First-principles data

When Chevrel phase Mo6LiSe8 (r2SCAN lattice parameters and atomic positions) is calculated with r2SCAN + Boltzmann transport with a constant mean free path (remark: not checked against measurements), the transverse ordinary magnetoresistance Δρ/ρ0 (three-axis mean, B × mean free path = 100 T·nm) is 1.4 %, the transverse ordinary magnetoresistance Δρ/ρ0 (three-axis mean, B × mean free path = 1000 T·nm) is 45 %, the ordinary (orbital) longitudinal magnetoresistance averaged over three axes at a field–mean-free-path product of 100 T nm is 0.82 % and the ordinary (orbital) longitudinal magnetoresistance averaged over three axes at a field–mean-free-path product of 1000 T nm is 20 %.

We ran r2SCAN+rVV10//rev-vdW-DF2 on CH3C(CH2)C(CH2)(CH3)O* + O* → CH3C(CH)C(CH2)(CH3)O* + OH* on Ru(0001) (remark: the same calculation in rev-vdW-DF2 missed its lab check) and found that its E_act vs. separately adsorbed reactants is 1.67 eV.

We ran LAK on r2SCAN geometries on an O atom (bonded to 3 Ga; 3.15 Å from the defect) at an O vacancy (charge +2; the missing O was bonded to 4 Ga; nearest metals Ga at 1.9 Å, Ga at 2.1 Å, Ga at 2.2 Å, Ga at 2.4 Å and Ga at 3.6 Å) in amorphous gallium zinc oxide with an atomic Ga:Zn ratio of 5:1 (remark: such values missed their lab check; a learned potential made the glass) and found that its oxygen-17 quadrupolar coupling C_Q is 4.90 MHz.

We ran vdW-DF2 on HexSH adsorbed on bare β-Mo2N(001) (coverage 0.69 per nm², reacted: split into C6H13S (on Mo) and H (on Mo), 1 S-H bond opened) (remark: the same calculation in r2SCAN+rVV10 missed its lab check; the surface is metastable, as it has a lower form; other products may be lower) and found that its energy of reactive adsorption from the gas phase, negative for exothermic adsorption is -2.21 eV.

When the reaction N-[C4H8O]* + Hf(OtBu)4 → N-Hf(OtBu)3* + [C4H8O]OtBu* (Hf(OtBu)4 = tetrakis(tert-butoxo)hafnium) at a full inhibitor layer of butanal (bound by butanal → C4H8O*; 0.9 per nm²) on amorphous Si3N4 with 4.3 NH2 and 4.3 NH per nm² (1.16 nm² cell, gas at 10 Pa) is calculated with transition-state theory on r2SCAN+rVV10 (remark: not checked against measurements; a higher saddle may lie on the way; an unconfirmed saddle; crowded by its periodic images; its edge-sharing tetrahedra may be unusually reactive; one patch of a glass that a learned potential made; the slab has a lower form; with estimated vibrations), the log10 of the forward prefactor in s⁻¹ at 250 °C, with the adsorbed state as the initial state is 9.9 and the log10 of the surface reaction rate constant relative to the adsorbed state, k in s⁻¹, T = 250 °C is -15.2.

When an O atom (bonded to 2 In and 2 Zn; 3.74 Å from the defect) at an O vacancy holding two H (charge +2; as one H on metal and a hydroxyl; the missing O was bonded to 4 In; nearest metals In at 2.3 Å, In at 2.3 Å, In at 2.3 Å, In at 2.6 Å and Ga at 3.6 Å) in amorphous InGaZnO4 with a low mass density of 5.53 g cm⁻³ is calculated with r2SCAN meta-GGA (remark: not checked against measurements; a learned potential made the glass; without the cell's charged background, about 0.2 eV higher per unit of positive charge; with the core hole its sign may differ), the O 1s binding energy shift without final-state effects, relative to the O average in the defect-free film is 0.67 eV and the ΔEB(O 1s, initial state) with respect to the same site in the defect-free cell is 0.25 eV.

We ran r2SCAN on HSE06 geometries on C_{O}-H_{i} in monoclinic zirconium oxide [No. 14] (charge 0, spin 1/2, on the O site with 3 Zr at a mean 2.09 Å, about C1 symmetry, nucleus: C with 1 H at 1.10 Å and 3 Zr at 2.20 to 2.33 Å, part of the defect and with the most spin) (remark: this charge is never the stable one; in a test radical the isotropic part was over 25% off the all-electron value) and found that its isotropic HFCC for ¹³C is 107 MHz and its anisotropic ¹³C HFC A_aniso (A∥ = A_iso + 2A_aniso) is 64.3 MHz.

When an O atom (bonded to 2 In and 1 Ga; to 1 In and 2 Ga without the defect; 1.60 Å from the defect) at an O vacancy (charge +2; the missing O was bonded to 3 In and 1 Ga; nearest metals In at 2.0 Å, In at 2.4 Å, In at 2.7 Å, Ga at 2.9 Å and In at 3.2 Å) in amorphous mixed oxide of indium, gallium and zinc in the atomic proportions 4:2:3 is calculated with r2SCAN meta-GGA (remark: such values missed their lab check; a learned potential made the glass), the oxygen-17 quadrupolar coupling C_Q is 5.00 MHz and the ηQ is 0.19.

We ran B2GP-PLYP-D3(BJ)//ωB97X-D3(BJ) on the gas-phase ion-pair formation e⁻ + CH2=CF → CF⁺ + CH2⁻ + e⁻ (parent molecule: 1-fluorovinyl radical) (remark: not checked against measurements) and found that its 0 K thermochemical threshold energy is 13.98 eV.

When the transition state of the gas-phase protolysis Cu(iPr-amd) + N2H4 → Cu(NH2NH) + HiPr-amd (singlet path; HiPr-amd: N,N'-diisopropylacetamidine, iPr-amd: N,N'-diisopropylacetamidinate) is calculated with ωB97X-D3(BJ), the distance between the Cu and N atoms of the bond being broken is 1.92 Å, the Cu–N Mayer BO (bond being broken) is 0.57, the distance between the H and N atoms of the bond being broken is 1.35 Å, the H–N Mayer BO (bond being broken) is 0.57, the length of the developing copper–nitrogen bond is 1.93 Å and the Mayer bond order between the bond-forming Cu and N atoms is 0.69.

When the bound B–vacancy pair, with the vacancy on the Al site, in tetragonal titanium monoaluminide (TiAl) [No. 123] (B with 8 Ti and 4 Al neighbors, incl. vacancy formation, μ_B from B2H6 with H2 released, μ_Al from pure Al) is calculated with PBEsol on rescaled r2SCAN geometries (remark: not checked against measurements; run without spin, though r2SCAN would give the crystal moments), the solution energy E_sol excluding zero-point energy is 1.67 eV and the heat of solution with the ZPE correction calculated in r2SCAN is 1.27 eV.

We ran ωB97M-V//ωB97X-D3(BJ) on the gas-phase dissociation GaCl2(SMe)⁺ → GaCl2 + SMe⁺ (remark: not checked against measurements) and found that its ΔE_diss(0 K) is 3.05 eV.

When the gas-phase oxidative addition MoCp2 + H2 → MoH2Cp2 is calculated with r2SCAN-D4//ωB97X-D3(BJ) (remark: the same calculation in ωB97M-V missed its lab check on transition metals' reaction enthalpies), the ΔH of reaction at 298 K is -119.7 kJ/mol.

When aqueous-phase Ge-O bond scission by HF in the SiGe oxide model cluster Ge(OH)2F-OSiH3 (1 M etchant, 3 more waters treated explicitly, associative channel) is calculated with ωB97M-V/SMD//B3LYP-D4 (remark: this method missed its lab check; the change with temperature is unreliable), the Δ‡G at 80 °C (greatest increase from the reactants or any preceding local minimum) is 37.9 kJ/mol and the base-10 logarithm of the per-bond Eyring rate in s⁻¹ at 80 °C and an etchant concentration of 1 mol L⁻¹ is 7.3.

We ran HSE06 on r2SCAN geometries on shear displacement of 1/3[1-100] across the (0001) slip plane in hexagonal aluminium nitride (AlN) [No. 186] (glide set, n = 10×10²⁰ cm⁻³) (remark: not checked against measurements) and found that its unstable stacking fault energy γ_usf with relaxation only normal to the slip plane is 2274 mJ/m² and its generalized stacking fault energy (GSFE) at the end of the slip path, relaxed only normal to the fault plane is -33.3 mJ/m².

We ran r2SCAN meta-GGA on non-polar orthorhombic (Pbcn) HfO2 with La on 6.25% of the cation sites and compensating vacancies on 1.56% of the O sites, with the dopants filling adjacent cation planes in turn, normal to the polar phase's c axis (supercell of Hf30La2O63, σij = 0 for all components) (remark: not checked against measurements) and found that its energy relative to the polar orthorhombic Pca2_1 phase is 20.9 meV per formula unit.